{"compound": "Y2IrPtSi4", "space_group": "Amm2", "system": "Y 3d5/2 level", "method": "HSE06 hybrid DFT", "binding energy from the Fermi level [eV]": 155.28}
{"compound": "montroydite (HgO)", "space_group": "Pnma", "method": "r²SCAN+rVV10", "rms displacement along one axis at 298 K (Hg) [Å]": 0.124, "rms displacement along one axis at 298 K (O) [Å]": 0.143}